Tl2CdF4 (I4/mmm) (on the lattice of Tl2ZnF4) was studied in PBEsol (remark: without LO-TO splitting), where its top zone-centre optical mode equals 636 1/cm.
Cd5Se4Te (R3m) was studied in LDA, where its volume equals 28 A^3/atom.
Within HSE06, trigonal Co2 P2 Zr1 (P-3m1) is found to have a volume of 14 A^3/atom.
B19 TiPd (Pmma) (+3.38% shear strain between [001] and [100]) was studied in LDA, where its mean density of states in a window of roughly ±0.2 eV centred on E<sub>F</sub> equals 1.187 states/eV per atom and its average Fermi velocity equals 2.910 10⁵ m/s.
Within PET-OMAD-S (machine-learned potential), trigonal ordered Hg<sub>0.5</sub>Cd<sub>0.5</sub>S (P3m1) is found to have a shear modulus (VRH average) of 14.79 GPa, an isotropic Young's modulus in the Voigt–Reuss–Hill (VRH) scheme of 40.97 GPa, a C11 of 80.60 GPa, a C12 of 53.36 GPa, a C13 of 43.24 GPa and a C33 of 92.95 GPa.
orthorhombic Ag1 C1 N1 O1 (Cmcm) ((100) plane strained biaxially by +1%) was studied in r2SCAN+D3(BJ) (remark: without LO-TO splitting), where its top zone-centre optical mode equals 2182 1/cm.
Within SevenNet-l3i5 (machine-learned potential), tetragonal Ca1 Cu2 S4 Si1 (I-42m) (ε = +1.6% along [100], all other strain components zero) is found to have a frequency of the lowest Γ-point optical mode (negative values denote imaginary frequencies) of 52.10 1/cm.
Fe5MoGe2 (P-4m2) was studied in PET-OMat-S (machine-learned potential), where its volume equals 13 A^3/atom.